Relaxed structures from a DFT study of W on Si's site at the Si core of the Frank partial of vacancy type in SiC (P63mc)

They can include metastable forms and reference structures, such as a clean host or a free molecule. Learned potentials proposed many of the starting structures, and made any amorphous part.

The defect in the dipole's cell (C360Si359W, charge -3, net moment 3 μB), relaxed in r2SCAN:
720
Lattice="15.9459 -19.0004 0.0069 16.0182 19.0004 0.1043 0 0 12.3107" pbc="T T T"
C 14.195 -6.487 0.045
C 21.252 -8.996 0.05
Si 24.798 -8.031 0.068
C 19.48 -6.546 0.061
Si 15.982 -5.927 0.058
Si 21.236 -5.859 0.065
C 16.029 -4.058 0.085
C 21.249 -4.002 0.076
C 10.708 -3.709 0.06
Si 17.796 -3.432 0.084
Si 12.548 -3.336 0.089
C 17.866 -1.563 0.104
Si 16.131 -0.932 0.123
Si 21.346 -0.895 0.088
C 16.107 0.932 0.137
C 21.24 0.922 0.103
Si 19.53 1.547 0.111
C 8.984 2.864 0.114
C 14.285 3.412 0.138
C 19.48 3.423 0.103
Si 10.729 3.747 0.142
Si 21.251 3.973 0.09
Si 16.029 4.056 0.119
C 10.686 5.606 0.108
Si 7.116 5.748 0.064
C 16.006 5.932 0.102
Si 12.457 6.378 0.107
Si 17.773 6.567 0.093
C 7.127 7.655 0.064
C 12.467 8.256 0.091
C 17.766 8.463 0.082
Si 10.659 8.688 0.084
Si 15.992 9.078 0.084
C 10.662 10.567 0.07
C 12.687 -1.51 0.162
Si 10.978 -0.869 0.218
Si 14.38 1.551 0.172
C 11.036 0.919 0.274
Si 9.217 1.023 0.387
Si 6.351 0.23 1.225
C 7.998 -3.321 1.407
Si 4.456 -2.307 1.428
C 4.494 -0.358 1.357
C 25.347 0.382 1.413
C 16.787 -16.753 1.491
C 18.62 -14.2 1.527
C 13.236 -14.038 1.522
Si 15.028 -13.491 1.527
C 15.044 -11.569 1.549
C 9.729 -11.107 1.529
Si 13.283 -10.827 1.545
C 7.944 -8.392 1.508
Si 11.512 -8.152 1.544
C 6.165 -5.678 1.482
Si 7.97 -5.229 1.466
C 2.631 -2.904 1.46
Si 24.225 -1.076 1.544
Si 0.787 0.322 1.455
C 6.348 2.286 1.481
Si 2.661 2.877 1.482
Si 20.405 -13.517 1.55
C 20.402 -11.587 1.575
Si 18.607 -10.995 1.564
C 18.599 -9.095 1.579
C 13.266 -8.93 1.558
C 23.924 -8.746 1.604
Si 16.83 -8.455 1.575
Si 22.118 -8.3 1.594
C 16.844 -6.566 1.594
C 22.116 -6.436 1.604
C 11.519 -6.266 1.556
Si 18.612 -5.931 1.601
Si 13.339 -5.832 1.585
Si 23.864 -5.699 1.608
C 18.646 -4.062 1.62
C 13.396 -3.982 1.623
C 23.84 -3.887 1.611
Si 15.183 -3.415 1.628
Si 20.401 -3.394 1.617
Si 9.817 -3.013 1.602
Si 25.486 -2.959 1.606
C 29.113 -2.933 1.603
C 20.483 -1.542 1.63
Si 18.73 -0.927 1.642
C 30.904 -0.307 1.587
Si 27.192 0.522 1.572
C 18.663 0.933 1.65
Si 22.162 1.493 1.649
C 27.374 2.512 1.607
Si 29.18 3.02 1.609
Si 8.034 3.308 1.628
C 22.067 3.366 1.628
Si 23.869 3.75 1.622
Si 18.64 4.051 1.643
C 8.028 5.219 1.615
C 23.928 5.63 1.617
C 13.368 5.843 1.648
C 18.637 5.932 1.633
Si 25.747 5.979 1.628
Si 9.776 6.101 1.639
Si 15.126 6.537 1.64
Si 20.42 6.495 1.626
C 9.797 7.984 1.625
Si 7.982 8.379 1.605
C 15.121 8.424 1.626
C 20.416 8.386 1.618
Si 23.993 8.708 1.621
Si 13.329 8.946 1.627
Si 18.658 9.071 1.619
C 13.318 10.844 1.613
C 18.641 10.974 1.608
Si 11.509 11.31 1.608
Si 22.203 11.407 1.606
Si 16.859 11.632 1.608
C 11.495 13.222 1.603
C 16.843 13.554 1.597
Si 13.215 14.098 1.601
Si 18.639 14.172 1.587
Si 14.971 16.758 1.586
C 15.272 -1.552 1.663
Si 13.548 -0.914 1.697
C 13.557 0.928 1.724
Si 16.944 1.563 1.67
C 11.673 3.323 1.691
C 16.884 3.442 1.658
Si 13.406 3.991 1.675
C 9.948 -1.18 1.787
Si 11.822 1.508 1.786
C 8.761 -0.071 2.036
C 7.282 -0.563 2.606
Si 7.18 -2.514 2.902
Si 3.565 0.304 2.931
C 14.045 -16.693 3.04
Si 15.869 -16.102 3.036
Si 8.846 -7.857 3.047
C 8.832 -5.953 3.023
Si 5.313 -4.952 3.014
C 5.347 -3.006 2.976
C 1.725 -0.326 2.978
C 3.588 2.237 3.01
Si 5.402 2.907 3.03
C 15.916 -14.173 3.061
Si 17.71 -13.557 3.07
Si 12.37 -13.312 3.064
C 17.718 -11.636 3.096
C 12.383 -11.388 3.079
Si 15.941 -10.97 3.091
Si 21.264 -10.882 3.121
Si 10.632 -10.582 3.071
C 15.936 -9.073 3.108
C 21.252 -8.996 3.128
C 10.6 -8.681 3.076
Si 14.177 -8.367 3.101
Si 19.475 -8.429 3.122
Si 24.798 -8.032 3.145
C 14.196 -6.487 3.122
C 19.483 -6.542 3.138
C 24.8 -6.166 3.146
Si 15.982 -5.927 3.135
Si 21.241 -5.851 3.143
Si 10.66 -5.575 3.094
Si 26.517 -5.246 3.148
C 10.708 -3.709 3.137
C 26.488 -3.323 3.148
Si 28.157 -2.316 3.142
C 28.064 -0.272 3.139
Si 29.953 0.351 3.131
W 24.309 1.042 3.147
C 5.383 4.872 3.081
Si 7.116 5.748 3.142
C 7.127 7.655 3.141
C 10.663 10.567 3.148
C 21.304 10.841 3.146
C 15.973 10.982 3.15
Si 14.174 11.558 3.149
Si 19.54 11.581 3.144
C 14.148 13.496 3.14
C 19.53 13.504 3.128
Si 15.928 14.19 3.134
C 15.908 16.116 3.123
Si 17.728 16.75 3.103
C 16.029 -4.057 3.162
C 21.26 -3.986 3.155
Si 17.797 -3.431 3.162
Si 12.548 -3.336 3.166
Si 23.005 -3.282 3.151
C 17.867 -1.561 3.182
C 12.687 -1.51 3.24
C 23.17 -1.378 3.156
Si 16.131 -0.931 3.201
Si 21.342 -0.89 3.171
C 16.107 0.933 3.218
C 21.201 0.922 3.186
Si 19.503 1.552 3.192
C 8.984 2.865 3.192
C 24.68 3.086 3.159
Si 26.512 3.264 3.155
C 14.285 3.412 3.217
C 19.473 3.425 3.185
Si 10.73 3.748 3.219
Si 21.245 3.973 3.175
Si 16.029 4.056 3.199
C 26.598 5.229 3.163
C 10.686 5.606 3.185
C 21.271 5.846 3.167
C 16.006 5.932 3.181
Si 23.078 6.304 3.161
Si 12.457 6.378 3.184
Si 17.773 6.567 3.173
C 23.076 8.194 3.159
C 12.467 8.256 3.169
C 17.767 8.463 3.161
Si 10.66 8.688 3.162
Si 21.323 8.943 3.156
Si 15.992 9.078 3.162
Si 10.978 -0.869 3.296
Si 14.38 1.551 3.251
C 11.036 0.919 3.352
Si 9.218 1.023 3.465
Si 6.35 0.229 4.302
C 4.494 -0.358 4.434
Si 7.97 -5.229 4.543
C 7.998 -3.321 4.485
C 2.631 -2.904 4.537
Si 4.456 -2.307 4.505
Si 0.787 0.322 4.531
C 16.787 -16.754 4.567
C 18.62 -14.2 4.605
C 13.236 -14.038 4.599
Si 15.028 -13.491 4.604
Si 20.405 -13.517 4.628
C 15.044 -11.569 4.626
C 9.729 -11.106 4.607
Si 18.607 -10.995 4.64
Si 13.283 -10.827 4.62
C 13.266 -8.93 4.634
C 7.944 -8.392 4.585
Si 11.512 -8.151 4.619
C 11.519 -6.266 4.633
C 6.165 -5.678 4.559
C 6.348 2.286 4.559
Si 2.661 2.876 4.558
C 20.402 -11.587 4.652
C 18.599 -9.095 4.655
C 23.924 -8.746 4.681
Si 16.83 -8.455 4.652
Si 22.118 -8.3 4.671
C 16.844 -6.566 4.671
C 22.116 -6.436 4.681
Si 18.612 -5.931 4.679
Si 13.339 -5.832 4.662
Si 23.864 -5.699 4.683
C 18.646 -4.062 4.697
C 13.396 -3.982 4.701
C 23.84 -3.888 4.688
Si 15.183 -3.415 4.706
Si 20.4 -3.394 4.697
Si 9.816 -3.013 4.679
Si 25.487 -2.959 4.691
C 29.113 -2.933 4.679
C 15.272 -1.552 4.741
C 20.483 -1.543 4.711
Si 18.73 -0.927 4.721
C 30.904 -0.307 4.662
Si 27.193 0.521 4.714
C 18.663 0.933 4.739
Si 22.17 1.491 4.722
C 27.375 2.512 4.696
Si 29.181 3.02 4.689
Si 8.034 3.308 4.705
C 16.884 3.442 4.739
C 22.07 3.363 4.719
Si 23.87 3.754 4.7
Si 18.64 4.051 4.727
C 8.028 5.219 4.692
C 23.928 5.632 4.704
C 13.368 5.843 4.726
C 18.637 5.932 4.714
Si 25.748 5.979 4.701
Si 9.776 6.101 4.717
Si 15.126 6.537 4.719
Si 20.42 6.495 4.707
C 9.797 7.984 4.703
Si 7.982 8.379 4.683
C 15.121 8.424 4.704
C 20.416 8.386 4.698
Si 23.993 8.709 4.698
Si 13.329 8.946 4.704
Si 18.658 9.071 4.697
C 13.318 10.844 4.69
C 18.641 10.974 4.686
Si 11.509 11.31 4.686
Si 22.203 11.407 4.683
Si 16.859 11.633 4.686
C 11.495 13.222 4.68
C 16.843 13.554 4.674
Si 13.215 14.098 4.678
Si 18.639 14.172 4.664
Si 14.971 16.758 4.662
Si 24.226 -1.076 4.761
Si 13.548 -0.914 4.775
C 13.557 0.928 4.803
Si 16.944 1.563 4.754
C 11.673 3.323 4.769
Si 13.406 3.991 4.753
C 9.948 -1.18 4.865
C 25.351 0.38 4.877
Si 11.822 1.508 4.864
C 8.761 -0.071 5.114
C 7.282 -0.563 5.683
Si 7.18 -2.514 5.979
Si 3.565 0.304 6.008
C 14.052 -16.692 6.118
Si 15.872 -16.101 6.114
C 15.918 -14.171 6.138
Si 17.712 -13.556 6.147
Si 12.38 -13.303 6.141
Si 10.634 -10.578 6.146
Si 8.846 -7.856 6.123
C 8.832 -5.952 6.1
Si 5.313 -4.952 6.091
C 5.347 -3.005 6.053
C 1.726 -0.326 6.055
C 3.589 2.237 6.087
Si 5.402 2.907 6.107
C 17.719 -11.635 6.173
C 12.387 -11.382 6.157
Si 15.942 -10.969 6.168
Si 21.264 -10.882 6.199
C 15.936 -9.072 6.185
C 21.252 -8.996 6.205
C 10.6 -8.679 6.153
Si 14.177 -8.366 6.178
Si 19.473 -8.431 6.2
Si 24.798 -8.031 6.222
C 14.195 -6.487 6.199
C 19.48 -6.546 6.216
C 24.8 -6.165 6.222
Si 15.982 -5.927 6.213
Si 21.236 -5.859 6.221
Si 10.66 -5.575 6.171
Si 26.52 -5.245 6.226
C 16.029 -4.058 6.24
C 21.249 -4.002 6.233
C 10.708 -3.709 6.215
Si 17.796 -3.432 6.24
Si 12.548 -3.336 6.244
Si 22.989 -3.305 6.233
C 26.495 -3.324 6.228
Si 28.167 -2.315 6.223
C 28.114 -0.275 6.232
Si 29.972 0.35 6.215
C 24.711 3.096 6.244
Si 26.541 3.311 6.232
C 5.384 4.872 6.159
C 26.607 5.248 6.241
Si 7.116 5.748 6.219
C 21.273 5.846 6.25
Si 23.077 6.314 6.238
C 7.127 7.655 6.219
C 23.075 8.2 6.237
C 12.467 8.256 6.246
C 17.766 8.463 6.239
Si 10.659 8.688 6.24
Si 21.323 8.946 6.235
Si 15.992 9.078 6.24
C 10.662 10.567 6.225
C 21.304 10.843 6.224
C 15.973 10.982 6.228
Si 14.174 11.558 6.227
Si 19.54 11.582 6.222
C 14.148 13.495 6.218
C 19.529 13.504 6.206
Si 15.929 14.19 6.212
C 15.908 16.116 6.199
Si 17.729 16.75 6.18
C 17.866 -1.563 6.26
C 12.687 -1.51 6.317
C 23.135 -1.429 6.253
Si 16.131 -0.932 6.279
Si 21.347 -0.895 6.251
C 16.107 0.932 6.298
C 21.243 0.922 6.267
Si 24.476 1.249 6.302
Si 19.532 1.546 6.272
Si 14.381 1.551 6.33
C 8.984 2.864 6.269
C 14.285 3.412 6.295
C 19.481 3.422 6.266
Si 10.729 3.747 6.297
Si 21.253 3.971 6.258
Si 16.029 4.056 6.278
C 10.686 5.606 6.263
C 16.006 5.932 6.259
Si 12.457 6.378 6.262
Si 17.773 6.567 6.252
Si 10.978 -0.869 6.373
C 11.036 0.919 6.43
Si 9.217 1.023 6.542
Si 6.351 0.23 7.38
C 4.495 -0.358 7.512
C 16.791 -16.752 7.646
C 6.165 -5.677 7.637
Si 7.97 -5.229 7.621
C 7.998 -3.32 7.563
C 2.631 -2.904 7.615
Si 4.456 -2.307 7.583
Si 0.794 0.323 7.61
C 6.348 2.286 7.636
Si 2.663 2.877 7.636
C 18.621 -14.199 7.682
C 13.241 -14.033 7.677
Si 15.031 -13.489 7.682
Si 20.405 -13.517 7.705
C 15.046 -11.567 7.703
C 20.402 -11.587 7.73
C 9.733 -11.098 7.685
Si 18.607 -10.995 7.718
Si 13.286 -10.823 7.698
C 18.598 -9.096 7.734
C 13.267 -8.928 7.711
Si 16.829 -8.455 7.73
C 7.945 -8.389 7.663
Si 22.119 -8.3 7.749
Si 11.512 -8.15 7.697
C 16.843 -6.566 7.749
C 11.519 -6.265 7.711
Si 13.339 -5.832 7.74
C 30.919 -0.306 7.743
Si 18.639 14.172 7.742
Si 14.976 16.758 7.741
C 23.925 -8.746 7.759
C 22.118 -6.437 7.759
Si 18.61 -5.932 7.757
Si 23.867 -5.7 7.762
C 18.643 -4.063 7.775
C 13.396 -3.982 7.778
C 23.845 -3.889 7.767
Si 15.182 -3.416 7.783
Si 20.398 -3.396 7.774
Si 9.817 -3.013 7.757
Si 25.486 -2.942 7.764
C 29.119 -2.936 7.759
C 15.271 -1.553 7.819
C 20.48 -1.544 7.788
Si 24.219 -1.049 7.781
Si 18.731 -0.93 7.799
C 25.32 0.464 7.812
Si 27.201 0.527 7.773
C 18.675 0.93 7.812
Si 22.236 1.471 7.793
Si 16.952 1.562 7.829
C 27.382 2.525 7.77
Si 29.189 3.023 7.765
Si 8.034 3.308 7.783
C 11.673 3.322 7.846
C 22.103 3.348 7.79
C 16.887 3.441 7.817
Si 23.889 3.787 7.78
Si 13.406 3.991 7.831
Si 18.644 4.049 7.804
C 8.028 5.219 7.77
C 23.935 5.648 7.778
C 13.367 5.843 7.804
C 18.637 5.931 7.791
Si 25.756 5.995 7.781
Si 9.776 6.1 7.794
Si 15.125 6.537 7.796
Si 20.42 6.496 7.785
C 9.797 7.983 7.78
Si 7.982 8.379 7.76
C 15.121 8.424 7.782
C 20.416 8.387 7.776
Si 23.993 8.713 7.776
Si 13.328 8.946 7.782
Si 18.657 9.072 7.775
C 13.318 10.845 7.768
C 18.641 10.974 7.763
Si 11.509 11.31 7.764
Si 22.203 11.409 7.761
Si 16.859 11.633 7.764
C 11.495 13.222 7.758
C 16.843 13.554 7.752
Si 13.217 14.097 7.756
C 9.948 -1.18 7.943
Si 13.547 -0.914 7.853
C 13.556 0.928 7.881
Si 11.821 1.508 7.942
C 8.761 -0.071 8.191
C 7.282 -0.563 8.761
C 5.347 -3.005 9.131
Si 7.18 -2.514 9.057
C 1.73 -0.325 9.134
Si 3.567 0.304 9.087
C 14.054 -16.692 9.196
Si 15.875 -16.1 9.192
C 15.919 -14.171 9.216
Si 17.712 -13.556 9.225
Si 12.385 -13.297 9.219
C 12.39 -11.378 9.235
Si 15.942 -10.969 9.247
Si 10.637 -10.575 9.226
C 10.601 -8.677 9.231
Si 8.847 -7.855 9.202
C 8.832 -5.952 9.178
Si 10.66 -5.574 9.249
Si 5.313 -4.951 9.169
C 3.59 2.237 9.165
Si 5.403 2.907 9.185
C 5.384 4.872 9.237
C 17.719 -11.635 9.251
Si 21.264 -10.882 9.277
C 15.936 -9.072 9.263
C 21.252 -8.996 9.283
Si 14.177 -8.366 9.257
Si 19.473 -8.431 9.278
Si 24.799 -8.032 9.3
C 14.195 -6.487 9.277
C 19.48 -6.546 9.294
C 24.801 -6.167 9.301
Si 15.982 -5.927 9.291
Si 21.237 -5.858 9.298
Si 26.519 -5.244 9.303
C 16.028 -4.059 9.317
C 21.251 -4 9.31
C 10.708 -3.709 9.293
Si 17.795 -3.433 9.317
Si 12.548 -3.336 9.322
Si 22.993 -3.303 9.306
C 26.493 -3.321 9.303
Si 28.167 -2.317 9.297
C 17.864 -1.564 9.337
C 23.147 -1.424 9.309
Si 21.351 -0.895 9.325
C 28.108 -0.273 9.295
Si 29.975 0.35 9.286
C 21.257 0.92 9.341
Si 24.466 1.271 9.295
Si 19.542 1.541 9.347
C 8.984 2.864 9.347
C 24.722 3.117 9.312
Si 26.547 3.32 9.31
C 19.489 3.419 9.34
Si 21.263 3.96 9.329
C 26.613 5.258 9.319
C 10.686 5.606 9.34
Si 7.116 5.748 9.297
C 21.277 5.84 9.322
C 16.005 5.932 9.336
Si 23.078 6.317 9.316
Si 12.456 6.378 9.34
Si 17.772 6.567 9.328
C 7.127 7.655 9.297
C 23.075 8.202 9.314
C 12.467 8.256 9.324
C 17.766 8.463 9.316
Si 10.66 8.688 9.317
Si 21.322 8.948 9.312
Si 15.992 9.078 9.318
C 10.663 10.566 9.303
C 21.304 10.844 9.302
C 15.974 10.982 9.305
Si 14.174 11.557 9.305
Si 19.539 11.582 9.3
C 14.149 13.494 9.296
C 19.529 13.505 9.283
Si 15.929 14.189 9.29
C 15.911 16.115 9.278
Si 17.73 16.751 9.259
C 12.687 -1.51 9.395
Si 16.13 -0.932 9.356
C 16.11 0.932 9.373
Si 14.382 1.551 9.406
C 14.285 3.412 9.372
Si 10.729 3.747 9.375
Si 16.029 4.056 9.354
Si 10.978 -0.869 9.451
C 11.035 0.919 9.507
Si 9.217 1.023 9.62
Si 6.351 0.23 10.458
C 7.998 -3.32 10.64
C 4.495 -0.358 10.591
C 16.79 -16.752 10.724
C 7.945 -8.389 10.741
C 6.165 -5.677 10.715
Si 7.97 -5.229 10.699
C 2.631 -2.903 10.693
Si 4.456 -2.307 10.661
Si 0.794 0.323 10.687
C 6.349 2.286 10.714
Si 2.663 2.877 10.714
C 18.621 -14.199 10.76
C 13.24 -14.034 10.755
Si 15.031 -13.489 10.76
Si 20.405 -13.517 10.783
C 15.046 -11.567 10.782
C 20.402 -11.587 10.808
C 9.733 -11.098 10.762
Si 18.607 -10.995 10.796
Si 13.286 -10.823 10.778
C 18.598 -9.096 10.811
C 13.267 -8.928 10.79
C 23.925 -8.746 10.837
Si 16.829 -8.455 10.808
Si 22.119 -8.3 10.827
Si 11.512 -8.15 10.776
C 16.843 -6.566 10.827
C 22.118 -6.437 10.836
C 11.519 -6.265 10.789
Si 18.61 -5.932 10.834
Si 13.339 -5.832 10.818
Si 23.867 -5.7 10.839
C 23.844 -3.889 10.843
Si 9.817 -3.013 10.835
Si 25.486 -2.943 10.843
C 29.119 -2.935 10.834
Si 24.219 -1.051 10.833
C 30.919 -0.306 10.817
C 25.317 0.463 10.786
Si 27.2 0.526 10.823
C 27.382 2.524 10.844
Si 29.188 3.023 10.843
C 8.028 5.219 10.848
Si 7.982 8.379 10.838
C 13.318 10.845 10.846
C 18.641 10.974 10.841
Si 11.509 11.31 10.841
Si 22.203 11.409 10.839
Si 16.859 11.633 10.842
C 11.495 13.222 10.835
C 16.843 13.554 10.83
Si 13.217 14.097 10.834
Si 18.639 14.172 10.82
Si 14.976 16.758 10.818
C 18.643 -4.063 10.852
C 13.396 -3.982 10.856
Si 15.182 -3.416 10.861
Si 20.398 -3.396 10.85
C 15.271 -1.553 10.896
C 20.48 -1.544 10.862
Si 13.547 -0.914 10.93
Si 18.73 -0.93 10.874
C 18.674 0.93 10.886
Si 22.23 1.474 10.891
Si 16.952 1.562 10.904
Si 8.034 3.308 10.861
C 11.673 3.323 10.924
C 22.102 3.349 10.868
C 16.886 3.441 10.891
Si 23.889 3.787 10.85
Si 13.406 3.991 10.908
Si 18.643 4.049 10.876
C 23.935 5.648 10.853
C 13.368 5.843 10.881
C 18.637 5.931 10.866
Si 25.756 5.995 10.859
Si 9.776 6.1 10.872
Si 15.125 6.537 10.873
Si 20.42 6.496 10.858
C 9.797 7.983 10.858
C 15.121 8.424 10.859
C 20.416 8.387 10.85
Si 23.993 8.713 10.854
Si 13.328 8.946 10.86
Si 18.657 9.072 10.852
C 9.948 -1.18 11.02
C 13.556 0.928 10.957
Si 11.821 1.508 11.019
C 8.761 -0.071 11.269
C 7.282 -0.563 11.839
Si 7.18 -2.514 12.135
Si 5.313 -4.952 12.247
C 5.347 -3.005 12.209
C 1.726 -0.325 12.213
Si 3.565 0.304 12.165
C 3.589 2.237 12.243
C 14.052 -16.692 12.273
Si 15.872 -16.101 12.269
C 15.918 -14.172 12.295
Si 17.712 -13.556 12.303
Si 12.379 -13.303 12.298
C 17.719 -11.635 12.329
C 12.387 -11.383 12.312
Si 15.942 -10.969 12.325
Si 10.634 -10.578 12.306
C 15.936 -9.072 12.341
C 10.6 -8.679 12.31
Si 14.177 -8.366 12.335
Si 8.846 -7.857 12.28
C 8.832 -5.952 12.256
Si 10.66 -5.575 12.328
Si 24.478 1.249 12.293
Si 5.402 2.907 12.263
C 5.384 4.872 12.314
Si 17.729 16.751 12.337
Si 21.264 -10.882 12.355
Si 19.473 -8.431 12.355
C 24.799 -6.165 12.38
Si 26.52 -5.245 12.38
Si 22.989 -3.305 12.379
C 26.495 -3.325 12.378
Si 28.167 -2.315 12.372
C 23.134 -1.428 12.366
C 28.112 -0.275 12.358
Si 29.972 0.35 12.357
C 24.709 3.094 12.381
Si 26.54 3.311 12.388
C 26.606 5.247 12.396
C 21.273 5.847 12.394
Si 23.077 6.313 12.395
C 23.075 8.199 12.391
Si 21.323 8.945 12.388
C 21.304 10.843 12.379
C 15.973 10.982 12.383
Si 14.174 11.558 12.383
Si 19.54 11.582 12.377
C 14.149 13.495 12.374
C 19.53 13.504 12.361
Si 15.929 14.19 12.368
C 15.909 16.116 12.356
